DFT results

According to MS1, Nb3Co2RuSi3 [P3m1] has a DOS near E_F (about ±0.2 eV) of 0.661 states/eV per atom. When MnAl (τ, P4/mmm) is measured, the ordered moment is 1.94 μB (for Mn). At the LAK level, manganese aluminum (MnAl) [Pm-3m] shows a DOS near E_F (about ±0.2 eV) of 0.467 states/eV per atom, an average Fermi velocity of 5.729 10⁵ m/s, a spin polarisation near the Fermi level of -49.85 % and a max. atomic spin moment m_s of 3.497 μB. At the SOGGA11 level, ε1-tricopper germanide (-1% uniaxial strain along [100]) shows a DOS near E_F (about ±0.2 eV) of 0.282 states/eV per atom. According to DFT (PBEsol), NbSn2Se6 [C2/m] has a DOS near E_F (about ±0.2 eV) of 0.262 states/eV per atom. At the hybrid DFT (HSE06) level, Ni2AgCu5 [C2/m] (+3% uniaxial strain along [001]) shows a DOS near E_F (about ±0.2 eV) of 0.248 states/eV per atom, a spin polarisation near the Fermi level of -12.73 % and a max. atomic spin moment m_s of 0.880 μB. At the DFT (LDA) level, gamma-titanium monoaluminide shows a DOS near E_F (about ±0.2 eV) of 0.919 states/eV per atom and an average Fermi velocity of 3.654 10⁵ m/s. According to DFT (r2SCAN), Mo5RhPt2 [P3m1] has a DOS near E_F (about ±0.2 eV) of 0.888 states/eV per atom. According to DFT (LDA), MnFeCo3Ni3 [P4mm] (+3.6% biaxial strain in the (001) plane, other dimensions held) has a DOS near E_F (about ±0.2 eV) of 1.289 states/eV per atom, a spin polarisation near the Fermi level of -6.12 % and a max. atomic spin moment m_s of 2.644 μB. At the hybrid DFT (HSE06) level, rocksalt gallium(II) telluride shows a DOS near E_F (about ±0.2 eV) of 0.387 states/eV per atom and an average Fermi velocity of 11.66 10⁵ m/s. At the DFT (r2SCAN) level, CrAl3 [I4/mmm] (+2% uniaxial strain along [001]) (remark: not the ground state) shows a DOS near E_F (about ±0.2 eV) of 0.311 states/eV per atom, a spin polarisation near the Fermi level of -14.04 % and a max. atomic spin moment m_s of 2.854 μB. According to DFT (LDA), NbCu2 [Immm] has a DOS near E_F (about ±0.2 eV) of 0.493 states/eV per atom and an average Fermi velocity of 4.137 10⁵ m/s. According to rSCAN, ordered Hf0.5Zr0.5 [P-6m2] (+3% biaxial strain in the (0001) plane, other dimensions held) has a DOS near E_F (about ±0.2 eV) of 0.787 states/eV per atom, an average Fermi velocity of 3.825 10⁵ m/s, an energy relative to the unstrained structure of 28.88 meV atom⁻¹ and a mean in-plane stress (negative in compression) of 6.492 GPa. According to DFT (r2SCAN), Ti2IrPtNi2Ga2 [P-4m2] has a DOS near E_F (about ±0.2 eV) of 0.798 states/eV per atom. At the DFT (LDA) level, Cd6Co [R-3] shows a DOS near E_F (about ±0.2 eV) of 0.590 states/eV per atom and a max. atomic spin moment m_s of 0.784 μB. At the rMS-RPBEl level, Sn2ZrSe5Te [P3m1] shows a DOS near E_F (about ±0.2 eV) of 0.151 states/eV per atom. According to hybrid DFT (HSE06), ScNi4Zn [F-43m] has a DOS near E_F (about ±0.2 eV) of 0.392 states/eV per atom. At the LDA+SOC level, CdPtPd2 [P4/mmm] shows a DOS near E_F (about ±0.2 eV) of 0.969 states/eV per atom and an average Fermi velocity of 3.467 10⁵ m/s. According to DFT (PBEsol), Ti3Pb [Pm-3m] has a DOS near E_F (about ±0.2 eV) of 1.539 states/eV per atom, an average Fermi velocity of 1.967 10⁵ m/s, a Voigt–Reuss–Hill shear modulus of 29.99 GPa, a polycrystalline Young's modulus (Hill) of 82.87 GPa, a c11 of 121.5 GPa and a c12 of 114.2 GPa. At the DFT (LDA) level, scandium disilicide (ScSi2) [P6/mmm] shows a DOS near E_F (about ±0.2 eV) of 0.577 states/eV per atom, an average Fermi velocity of 6.387 10⁵ m/s and a structural energy difference relative to the Cmcm form of 171.4 meV atom⁻¹. According to vdW-DF3-opt2, Pt3SeS3Te2 [P3m1] has a DOS near E_F (about ±0.2 eV) of 0.288 states/eV per atom. At the HSE03 level, V5RuGe2 [P-4m2] (-0.8% uniaxial strain along [100]) shows a DOS near E_F (about ±0.2 eV) of 0.417 states/eV per atom, an energy relative to the unstrained structure of 0.902 meV atom⁻¹ and an axial stress under uniaxial loading (tensile positive) of -2.814 GPa. At the DFT (LDA) level, HfMnCoPt [Pmmm] shows a DOS near E_F (about ±0.2 eV) of 0.892 states/eV per atom, an average Fermi velocity of 3.135 10⁵ m/s, a spin polarisation near the Fermi level of -31.93 %, a Voigt–Reuss–Hill shear modulus of 79.08 GPa, a polycrystalline Young's modulus (Hill) of 207.0 GPa and a max. atomic spin moment m_s of 2.833 μB. At the DFT (LDA) level, Mg3LiCu2 [P4/mmm] (on the lattice of Mg3LiAg2) shows a DOS near E_F (about ±0.2 eV) of 0.365 states/eV per atom. According to hybrid DFT (HSE06), Hf2FeN [P63/mmc] has a DOS near E_F (about ±0.2 eV) of 0.262 states/eV per atom, a spin polarisation near the Fermi level of 41.85 % and a max. atomic spin moment m_s of 2.307 μB. According to DFT (PBEsol), Ga3PBi2 [P4/mmm] has a DOS near E_F (about ±0.2 eV) of 0.436 states/eV per atom. At the DFT (PBEsol) level, TiZr3C3 [R3m] shows a DOS near E_F (about ±0.2 eV) of 0.381 states/eV per atom. According to hybrid DFT (HSE06), Sc5AsO4 [Immm] has a DOS near E_F (about ±0.2 eV) of 0.378 states/eV per atom. According to DFT (PBEsol), Sr2ZrTaO6 [Fm-3m] has a DOS near E_F (about ±0.2 eV) of 0.191 states/eV per atom. According to DFT (PBEsol), MnNi5Fe2 [I4/mmm] (-3% biaxial strain in the (001) plane, other dimensions held) has a DOS near E_F (about ±0.2 eV) of 1.010 states/eV per atom, a spin polarisation near the Fermi level of 0.59 %, a max. atomic spin moment m_s of 2.962 μB and a mean in-plane stress (negative in compression) of -14.93 GPa. At the DFT (PBEsol) level, Sr2Au6Pb [Fm-3m] shows a DOS near E_F (about ±0.2 eV) of 0.314 states/eV per atom. According to r2SCAN+SOC, ZnZr4In5 [P4/mmm] has a DOS near E_F (about ±0.2 eV) of 0.565 states/eV per atom. At the DFT (PBEsol) level, SrRhCuGe2 [I-4m2] shows a DOS near E_F (about ±0.2 eV) of 0.581 states/eV per atom.